Q: What does r2SCAN+rVV10 give for orthorhombic Cd2GeAs4 (Pnma, No. 62)?
A: The E_f is -0.13 eV/atom.